DFT results

| Crystal | Space group | Theory | Remark | Result |
|---|---|---|---|---|
| cubic Zn3P2 | Ia-3 | PBEsol | doubtful: the gap is so narrow that the bands may be inverted | hole mass (harmonic mean over directions) 0.203 m_e |
| orthorhombic ScPb2TaO6 | Amm2 | PBEsol | - | hole mass (harmonic mean over directions) 0.570 m_e; shear modulus (Hill average) 53.33 GPa; Young's modulus (Hill average) 139.5 GPa; Poisson's ratio (Hill average) 0.308; longitudinal speed of sound in a polycrystal 4.628 km/s |